According to DFT (PBEsol), rhombohedral Fe2Ni5 [R-3m] (ε_biax = +0.75% in the (11-20) plane) has a total magnetic moment per atom of 1.14 μB/atom.

At the SevenNet-0 (machine-learned potential) level, BaSrHf2O6 [P4/mmm] (+2% uniaxial strain along [010], other dimensions held) shows a strain energy of 5.122 meV per atom and a tension-positive uniaxial stress of 5.561 GPa.